Computed values

Within r2SCANh, rhombohedral Hg2Mg2Se3Te in R3m (biaxial ε_∥ = -2%, (11-20) plane) is found to have a theoretical E_g (direct) of 0.808 eV, a strain energy per atom of 5.359 meV/atom and a half-trace of the in-plane stress tensor (compression negative) of -1.453 GPa.